Computed values

Crystal  Space group  System  Theory  Result
Hf2Sc9Zr  Immm, no. 71  -0.75% strain applied along the [010] axis  r²SCAN  computed band gap 0.00 eV
Pt5Se6Te4  P3m1  at 1 GPa  rVV10  density of states within about 0.4 eV of the Fermi level 0.362 states/eV per atom